Calculated properties

crystal  space group  case  method  remark  result
La2AlSi  Pmc2_1  neutral Al antisite on the La site (AlLa) (7-fold site), 32-site supercell, all Δμ = 0 relative to the elemental phases  PBEsol  -  formation energy 1.91 eV
HfPtPd2  P4/mmm  -  TPSS  doubtful: it includes the strain energy of another functional's geometry  formation energy -0.97 eV per atom
Ta2Mo5C3N4  P-6m2  -  PET-MAD-S 1.6 (machine-learned potential)  -  elastic constant C44 113.7 GPa; Poisson's ratio (Hill average) 0.273
Zn6SeTe5  Pmm2  substitutional Cd on the Zn site (CdZn) (site 1 of 4), substitution level 1/12  MACE-MPA-0 (machine-learned potential)  -  substitution energy 0.10 eV